YNi5GeSi2 in Cmcm; r2SCAN; crystallographic density D_x: 6.88 g/cc; decomposition energy (negative if stable): 24 meV per atom; crystal binding energy relative to isolated atoms: 5.14 eV atom⁻¹; total DOS at the Fermi energy: 0.46 per eV per atom
CsHg3Cl5 in Cmcm; r2SCAN+rVV10; crystallographic density D_x: 5.78 g/cc; crystal binding energy relative to isolated atoms: 2.18 eV atom⁻¹
TcAcNaO₄ in #39; r2SCAN; crystallographic density D_x: 7.03 g/cc; decomposition energy (negative if stable): 42 meV per atom; crystal binding energy relative to isolated atoms: 5.62 eV atom⁻¹
CeAgGe in P63mc; r2SCAN; crystallographic density D_x: 7.67 g/cc; decomposition energy (negative if stable): -61 meV per atom; crystal binding energy relative to isolated atoms: 4.22 eV atom⁻¹
AlCsBr₄ in #88; r2SCAN+rVV10; crystallographic density D_x: 3.51 g/cc; decomposition energy (negative if stable): 36 meV per atom; crystal binding energy relative to isolated atoms: 3.34 eV atom⁻¹
FeGaO3 in Pc; r2SCAN; crystallographic density D_x: 5.55 g/cc; decomposition energy (negative if stable): 52 meV per atom; crystal binding energy relative to isolated atoms: 5.04 eV atom⁻¹ [experimental value: FeGaO3 (phase not stated): density 5.53 g/cm³ (Ga(2-x)Fe(x)O3 with x about 1, orthorhombic)]
ZnLiCsS₂ in #119; r2SCAN+rVV10; crystallographic density D_x: 3.96 g/cc; decomposition energy (negative if stable): -46 meV per atom; crystal binding energy relative to isolated atoms: 3.40 eV atom⁻¹
IrNa₂O₄ in #55; r2SCAN+rVV10; crystallographic density D_x: 6.05 g/cc; decomposition energy (negative if stable): -6 meV per atom; crystal binding energy relative to isolated atoms: 4.34 eV atom⁻¹; total DOS at the Fermi energy: 0.56 per eV per atom
Zn₂BaSb₂ in #62; r2SCAN+rVV10; crystallographic density D_x: 6.20 g/cc; decomposition energy (negative if stable): -58 meV per atom; crystal binding energy relative to isolated atoms: 2.90 eV atom⁻¹
SbBrCl₈ in #5; r2SCAN+D4; crystallographic density D_x: 2.74 g/cc
Nb5ReRu4 in R-3m; PBE; crystallographic density D_x: 10.87 g/cc; decomposition energy (negative if stable): 4 meV per atom; crystal binding energy relative to isolated atoms: 7.19 eV atom⁻¹; total DOS at the Fermi energy: 0.97 per eV per atom
RbSm2NiO5 in Pnma; r2SCAN+U; crystallographic density D_x: 6.78 g/cc
Co₇Ti₄Ge₆ in #229; r2SCAN; crystallographic density D_x: 7.90 g/cc; crystal binding energy relative to isolated atoms: 4.84 eV atom⁻¹
TlCs₅Po₂S in #38; optB86b-vdW; crystallographic density D_x: 5.33 g/cc; decomposition energy (negative if stable): 25 meV per atom
hexagonal Ge₂Sb₂Te₅ in #164; r2SCAN+rVV10; crystallographic density D_x: 6.27 g/cc; decomposition energy (negative if stable): 29 meV per atom; crystal binding energy relative to isolated atoms: 2.99 eV atom⁻¹; total DOS at the Fermi energy: 0.06 per eV per atom [experimental value: density 6.35 g/cm³ (trigonal, single crystal, X-ray density)]
RbF in #221; r2SCAN; crystallographic density D_x: 4.51 g/cc; decomposition energy (negative if stable): 52 meV per atom; crystal binding energy relative to isolated atoms: 3.63 eV atom⁻¹ [experimental value: RbF (Fm-3m): cohesive energy 3.7 eV per atom (from formation heats); RbF (halite type, Fm-3m): density 3.86 g/cm³]
AgKO in #139; r2SCAN+rVV10; crystallographic density D_x: 4.21 g/cc; crystal binding energy relative to isolated atoms: 3.20 eV atom⁻¹ [experimental value: AgKO (tetragonal, I-4): density 4.01 g/cm³ (directly measured density)]
CsCoBr3 in P63/mmc; PBE; crystallographic density D_x: 4.37 g/cc; decomposition energy (negative if stable): 20 meV per atom; crystal binding energy relative to isolated atoms: 2.92 eV atom⁻¹
CrO₂ in #166; r2SCAN+U; crystallographic density D_x: 4.25 g/cc; decomposition energy (negative if stable): 241 meV per atom; total DOS at the Fermi energy: 0.56 per eV per atom [experimental value: CrO2 (rutile, P42/mnm): density 4.89 g/cm³ (X-ray density)]
ZnS₂O₇ in #5; r2SCAN; crystallographic density D_x: 3.34 g/cc; decomposition energy (negative if stable): 23 meV per atom; crystal binding energy relative to isolated atoms: 4.14 eV atom⁻¹
ordered Rb₀.₅Na₀.₅InO₂ in #10; r2SCAN; crystallographic density D_x: 5.82 g/cc; decomposition energy (negative if stable): 64 meV per atom; crystal binding energy relative to isolated atoms: 3.99 eV atom⁻¹
CeRb₂Cl₆ in #164; r2SCAN+rVV10; crystallographic density D_x: 3.26 g/cc; decomposition energy (negative if stable): -50 meV per atom; crystal binding energy relative to isolated atoms: 3.91 eV atom⁻¹
MoFeO₄ in #109; r2SCAN+U; crystallographic density D_x: 5.47 g/cc; decomposition energy (negative if stable): 64 meV per atom [experimental value: MoFeO4 (β (MnMoO4 type, monoclinic), C2/m): density 4.368 g/cm³ (X-ray density)]
BiCd2VO6 in Cmc21; r2SCAN+rVV10; crystallographic density D_x: 6.97 g/cc; decomposition energy (negative if stable): -4 meV per atom; crystal binding energy relative to isolated atoms: 4.57 eV atom⁻¹
Ni₄ZnO₅ in #12; r2SCAN+U; crystallographic density D_x: 6.81 g/cc; decomposition energy (negative if stable): 25 meV per atom
ordered Cs₃GdI₂.₅Cl₃.₅ in #1; PBE; crystallographic density D_x: 3.18 g/cc; decomposition energy (negative if stable): 27 meV per atom; crystal binding energy relative to isolated atoms: 3.34 eV atom⁻¹
SnNa₂TeO₆ in #146; PBE; crystallographic density D_x: 4.71 g/cc; decomposition energy (negative if stable): -35 meV per atom; crystal binding energy relative to isolated atoms: 4.15 eV atom⁻¹
clinopyroxene CoCaGe₂O₆; r2SCAN+U; crystallographic density D_x: 4.72 g/cc; decomposition energy (negative if stable): -1 meV per atom
Fe₂NiSr₂N₃ in #15; PBE; crystallographic density D_x: 5.41 g/cc; decomposition energy (negative if stable): -44 meV per atom; crystal binding energy relative to isolated atoms: 4.76 eV atom⁻¹; total DOS at the Fermi energy: 0.15 per eV per atom
ScPd₃O₄ in #223; r2SCAN; crystallographic density D_x: 7.52 g/cc; decomposition energy (negative if stable): 310 meV per atom; crystal binding energy relative to isolated atoms: 4.72 eV atom⁻¹; total DOS at the Fermi energy: 0.47 per eV per atom
KBaYB₂O₆ in #160; r2SCAN; crystallographic density D_x: 4.21 g/cc; crystal binding energy relative to isolated atoms: 6.36 eV atom⁻¹
FeNi₂NaO₆ in #63; r2SCAN; crystallographic density D_x: 4.14 g/cc; decomposition energy (negative if stable): 42 meV per atom; crystal binding energy relative to isolated atoms: 4.48 eV atom⁻¹; total DOS at the Fermi energy: 0.36 per eV per atom